Computed values

The (100) surface of cubic RuSi (space group #221) (outer planes as cut: Si/Ru/Si/Ru at depths of 0.0/1.5/2.9/4.4 Å) was studied in r²SCAN+rVV10//rev-vdW-DF2 (remark: not checked against measurements), where its work function equals 5.51 eV.